| Formula | Symmetry | Method | Remark | ΔH_mix relative to Ba8Mg (I4/mmm) and Sr8Mg (I4/mmm) [meV/atom] |
|---|---|---|---|---|
| Ba6Sr2Mg | Cm | AM05 | doubtful: it includes the strain energy of another functional's geometry | -6.171 |
| Ba2Sr6Mg | Immm, No. 71 | OFR2 | doubtful: it includes the strain energy of another functional's geometry | 7.511 |
| Ba3Sr5Mg | Imm2, No. 44 | rev-vdW-DF2 | doubtful: it includes the strain energy of another functional's geometry | 4.735 |